First-principles data

1. Mg4Ag in I4/m: DFT (r2SCAN) average QTAIM atomic volume of Mg 14.9 Å^3, average QTAIM atomic volume of Ag 43.4 Å^3
2. tetragonal Mo2Ni in I4/mmm, no. 139: DFT (r2SCAN) average QTAIM atomic volume of Mo 14.8 Å^3, average QTAIM atomic volume of Ni 12.1 Å^3
3. tetragonal Ba2Mg4In3Al in P-4m2, no. 115: DFT (r2SCAN) average QTAIM atomic volume of Ba 30.7 Å^3, average QTAIM atomic volume of Mg 10.6 Å^3, average QTAIM atomic volume of In 50.0 Å^3, average QTAIM atomic volume of Al 39.0 Å^3
4. tetragonal Y2Ni3PdGe4 in P-4m2, no. 115: DFT (r2SCAN) average QTAIM atomic volume of Y 15.1 Å^3, average QTAIM atomic volume of Ni 14.6 Å^3, average QTAIM atomic volume of Pd 18.9 Å^3, average QTAIM atomic volume of Ge 17.5 Å^3
5. triclinic K4Mo3O7(O2)4·2H2O in P-1, no. 2: DFT (r2SCAN) average QTAIM atomic volume of K 19.7 Å^3, average QTAIM atomic volume of Mo 9.5 Å^3, average QTAIM atomic volume of O 15.9 Å^3, average QTAIM atomic volume of H 1.9 Å^3
6. orthorhombic Mg8Ga3Sn2 in Cmmm, no. 65: DFT (r2SCAN) average QTAIM atomic volume of Mg 8.1 Å^3, average QTAIM atomic volume of Ga 40.5 Å^3, average QTAIM atomic volume of Sn 56.1 Å^3
7. orthorhombic Y3Pt2Al3 in Pnma, no. 62: DFT (r2SCAN) average QTAIM atomic volume of Y 16.7 Å^3, average QTAIM atomic volume of Pt 36.2 Å^3, average QTAIM atomic volume of Al 16.0 Å^3
8. tetragonal EuCu2Si2 in I4/mmm, no. 139: DFT (r2SCAN) average QTAIM atomic volume of Eu 17.8 Å^3, average QTAIM atomic volume of Cu 14.3 Å^3, average QTAIM atomic volume of Si 17.8 Å^3
9. rhombohedral Li3Pt2In3 in R3m, no. 160: DFT (r2SCAN) average QTAIM atomic volume of Li 3.6 Å^3, average QTAIM atomic volume of Pt 29.6 Å^3, average QTAIM atomic volume of In 21.5 Å^3
10. hexagonal TcOs in P-6m2, no. 187: DFT (r2SCAN) average QTAIM atomic volume of Tc 13.1 Å^3, average QTAIM atomic volume of Os 15.0 Å^3
11. BaVOF4 in Fdd2: r²SCAN+U average QTAIM atomic volume of Ba 23.6 Å^3, average QTAIM atomic volume of V 7.0 Å^3, average QTAIM atomic volume of O 15.1 Å^3, average QTAIM atomic volume of F 13.6 Å^3
12. triclinic Ba9Nb2O(CN2)N8 in P-1, no. 2: DFT (r2SCAN) average QTAIM atomic volume of Ba 25.9 Å^3, average QTAIM atomic volume of Nb 12.4 Å^3, average QTAIM atomic volume of C 7.1 Å^3, average QTAIM atomic volume of O 17.6 Å^3, average QTAIM atomic volume of N 19.1 Å^3
13. orthorhombic SrAg2SnSe4 in I222, no. 23: r²SCAN+rVV10 average QTAIM atomic volume of Ag 22.0 Å^3, average QTAIM atomic volume of Sr 20.6 Å^3, average QTAIM atomic volume of Sn 19.3 Å^3, average QTAIM atomic volume of Se 32.0 Å^3
14. cubic YRhGa3 in Pm-3m, no. 221: DFT (r2SCAN) average QTAIM atomic volume of Y 14.8 Å^3, average QTAIM atomic volume of Rh 19.8 Å^3, average QTAIM atomic volume of Ga 17.4 Å^3
15. rhombohedral MnAuTe2 in R-3m, no. 166: r²SCAN+rVV10 average QTAIM atomic volume of Mn 12.7 Å^3, average QTAIM atomic volume of Au 34.0 Å^3, average QTAIM atomic volume of Te 33.3 Å^3
16. Mn5Te8 in P-3m1: r²SCAN+rVV10 average QTAIM atomic volume of Mn 12.7 Å^3, average QTAIM atomic volume of Te 34.4 Å^3
17. triclinic RbSbBrF3 in P-1, no. 2: DFT (r2SCAN) average QTAIM atomic volume of Rb 26.8 Å^3, average QTAIM atomic volume of Sb 19.1 Å^3, average QTAIM atomic volume of Br 40.8 Å^3, average QTAIM atomic volume of F 16.0 Å^3
18. Ti2TeS6 in C2/m: r²SCAN+rVV10 average QTAIM atomic volume of Ti 8.9 Å^3, average QTAIM atomic volume of Te 18.0 Å^3, average QTAIM atomic volume of S 26.5 Å^3
19. rhombohedral Al2VO(BO3)2 in R32, no. 155: r²SCAN+U average QTAIM atomic volume of Al 3.6 Å^3, average QTAIM atomic volume of V 11.0 Å^3, average QTAIM atomic volume of B 1.6 Å^3, average QTAIM atomic volume of O 16.7 Å^3
20. orthorhombic La2IrPtIn4 in Amm2, no. 38: DFT (r2SCAN) average QTAIM atomic volume of La 22.9 Å^3, average QTAIM atomic volume of Ir 26.3 Å^3, average QTAIM atomic volume of Pt 26.3 Å^3, average QTAIM atomic volume of In 22.6 Å^3
21. triclinic PdAlF6 in P-1, no. 2: DFT (r2SCAN) average QTAIM atomic volume of Pd 12.0 Å^3, average QTAIM atomic volume of Al 3.0 Å^3, average QTAIM atomic volume of F 12.8 Å^3
22. triclinic C12H6F4 in P-1, no. 2: r²SCAN+rVV10 average QTAIM atomic volume of C 10.6 Å^3, average QTAIM atomic volume of H 6.0 Å^3, average QTAIM atomic volume of F 15.0 Å^3
23. monoclinic Pd5Ge in C2/m, no. 12: DFT (r2SCAN) average QTAIM atomic volume of Pd 15.4 Å^3, average QTAIM atomic volume of Ge 12.6 Å^3
24. monoclinic Pb2P3O10 in Cm, no. 8: DFT (r2SCAN) average QTAIM atomic volume of Pb 19.9 Å^3, average QTAIM atomic volume of P 2.9 Å^3, average QTAIM atomic volume of O 15.1 Å^3
25. BaAg4Zn4 in I4/m: DFT (r2SCAN) average QTAIM atomic volume of Ba 31.2 Å^3, average QTAIM atomic volume of Ag 21.2 Å^3, average QTAIM atomic volume of Zn 18.7 Å^3
26. Sr2IrCu in R3m: r²SCAN+rVV10 average QTAIM atomic volume of Sr 34.4 Å^3, average QTAIM atomic volume of Ir 33.7 Å^3, average QTAIM atomic volume of Cu 19.5 Å^3
27. tetragonal PtCu2Zn in P4/mmm, no. 123: DFT (r2SCAN) average QTAIM atomic volume of Pt 18.3 Å^3, average QTAIM atomic volume of Cu 11.2 Å^3, average QTAIM atomic volume of Zn 10.7 Å^3
28. orthorhombic AgAu2Zn8 in Immm, no. 71: DFT (r2SCAN) average QTAIM atomic volume of Ag 17.8 Å^3, average QTAIM atomic volume of Au 21.8 Å^3, average QTAIM atomic volume of Zn 13.7 Å^3
29. monoclinic La4SbSeS2 in P2/m, no. 10: r²SCAN+rVV10 average QTAIM atomic volume of La 23.4 Å^3, average QTAIM atomic volume of Sb 40.9 Å^3, average QTAIM atomic volume of Se 33.7 Å^3, average QTAIM atomic volume of S 29.0 Å^3
30. tetragonal SrRhIrGa2 in I-4m2, no. 119: DFT (r2SCAN) average QTAIM atomic volume of Sr 17.9 Å^3, average QTAIM atomic volume of Rh 20.9 Å^3, average QTAIM atomic volume of Ir 24.2 Å^3, average QTAIM atomic volume of Ga 16.5 Å^3
31. orthorhombic Sr2Pt3Al5 in Cmc21, no. 36: DFT (r2SCAN) average QTAIM atomic volume of Sr 17.4 Å^3, average QTAIM atomic volume of Pt 36.1 Å^3, average QTAIM atomic volume of Al 11.0 Å^3
32. tetragonal Fe8Ni in I4/mmm, no. 139: DFT (r2SCAN) average QTAIM atomic volume of Fe 11.5 Å^3, average QTAIM atomic volume of Ni 12.4 Å^3